Calculated properties

clean Cu2O(111), surface O atom (bonded to 3 Cu, and to Si of the adsorbate; level with the adsorbate-free surface's top heavy atom) beside reacted SiMe3Cl (split into C3H9Si (on Cu and O) and Cl (on Cu)), coverage = 0.81/nm2
functional: r2SCAN+rVV10
remark: another termination may be more stable; the surface is metastable, as it has a lower form; includes a rearrangement of the slab; other products may be lower
shortest O–Cu bond length: 1.90 Å
longest O–Cu bond: 1.96 Å
d(O–Si_ads): 1.69 Å